With PBEsol, we obtain for rhombohedral dibarium nitride(11-20) in R-3m (3.9 Å thin film) (remark: doubtful) a density of states within about 0.2 eV of the Fermi level of 0.495 states/eV per atom.